First-principles data

Compound, System, Functional, Remark, "Integral adsorption energy per O atom relative to gaseous H2O − H2, negative if exothermic [eV]"
layer of O adatoms on Ru(10-10), 4.3 O atoms/nm², BEEF-vdW on rescaled rev-vdW-DF2 geometries, the same calculation in rev-vdW-DF2 missed its lab check on pure metals, -0.24